DFT results

Cu [Fm-3m], Ti-H pair (Ti on Cu's site and interstitial H), 108-site supercell by PBEsol on rescaled r²SCAN geometries (remark: not checked against measurements; only an order of magnitude, with no vibrational entropy) => log₁₀ K_pair at 100 °C (dilute-limit equilibrium ratio of pair concentration to the product of isolated-solute concentrations, all per host atom) 2.2, log₁₀ K_pair at 400 °C (dilute-limit equilibrium ratio of pair concentration to the product of isolated-solute concentrations, all per host atom) 1.8